## BaSr2O3 (P-3m1), 33% unlike-species pairs, P3m1 ordering
SevenNet-l3i5 (machine-learned potential) results
relative energy taking the P-3m1 atomic ordering with 33% unlike-species pairs as zero: 0.001 meV atom⁻¹

## Zr4Nb2C3N3 (P3m1)
WC results
remark: doubtful: it includes the strain energy of another functional's geometry
relative energy taking the P-3m1 atomic ordering with 33% unlike-species pairs as zero: 0.933 meV atom⁻¹

## K2NaCl3 (P-3m1), 17% unlike-species pairs, P-3m1 ordering
SevenNet-l3i5 (machine-learned potential) results
relative energy taking the P-3m1 atomic ordering with 33% unlike-species pairs as zero: 0.986 meV atom⁻¹